Simulation summary

## diamond (C)
HSE06@PBE results
calculated bandgap: 5.26 eV
experimental value: band gap = 5.47 eV (diamond II)

## TiNbCN (space group P-1, #2), neutral missing Ti atom (VTi), 32-atom simulation cell
DFT (PBEsol) results
density of states within about 0.4 eV of the Fermi energy: 0.316 states/eV per atom

## PtSSe (space group P3m1, #156), Bi at the Pt position (BiPt) (next to 6 Se), substitution level 1/8
DFT-LDA results
remark: doubtful
net μ_spin per cell: 0.000 μ_B
largest atomic spin magnetic moment: 0.000 μ_B

## Ga5ScN6 (space group R3, #146), neutral O at an interstitial site (O_i), 24-atom supercell, elemental reference states
DFT (PBEsol) results
E_form: 0.55 eV

## Cu2GaAlSe4 (space group I-4)
DFT (PBEsol) results
calculated width of the largest electronic gap close to E_F: 0.621 eV
calculated gap between the highest occupied and lowest unoccupied levels: 0.621 eV
experimental value: CuAl0.5Ga0.5Se2 (alloy): band gap = 2.21 eV (single crystal, 10 K, from A exciton series, wavelength-modulated reflectivity)

## ordered Sn0.5Ge0.5O2 (space group Cmmm, #65)
DFT (PBEsol) results
a: 6.451 Å
b: 6.560 Å
c-axis length: 3.056 Å
crystal density: 6.557 g/cm3
⟨d_NN⟩: 1.929 Å
mean separation ⟨d⟩ between tin and its 6 closest neighbors: 2.048 Å

## Ti2N2O(010) surface (space group Cmc21, #36), thickness t = 9.0 Å
DFT (PBEsol) results
specific surface energy: 1.42 J/m2

## ordered CdS0.25Se0.75 (space group Cm, #8), neutral Se antisite on the S site (SeS), 32-atom simulation cell
PBEsol0 results
calculated width of the largest electronic gap close to E_F: 2.209 eV
calculated gap between the highest occupied and lowest unoccupied levels: 2.209 eV